{"formula": "BeNa2S2", "sg": "Ibam, no. 72", "xc": "r2SCAN+D3(BJ)", "orientationally averaged electronic relative permittivity εr,∞": 3.709, "static refractive index n(0) averaged over directions": 1.926}
{"formula": "Ba2La2O2SeS2", "sg": "C2/m", "xc": "PBEsol", "orientationally averaged electronic relative permittivity εr,∞": 5.313, "static refractive index n(0) averaged over directions": 2.305}
{"formula": "cubic double perovskite strontium magnesium molybdenum oxide", "xc": "r2SCAN+D3(BJ)", "orientationally averaged electronic relative permittivity εr,∞": 4.432, "static refractive index n(0) averaged over directions": 2.105, "birefringence (ne − no)": 0.000}
{"formula": "AgAlGeS4", "sg": "I-4, no. 82", "xc": "r2SCAN", "orientationally averaged electronic relative permittivity εr,∞": 5.626, "static refractive index n(0) averaged over directions": 2.372, "birefringence (ne − no)": -0.051}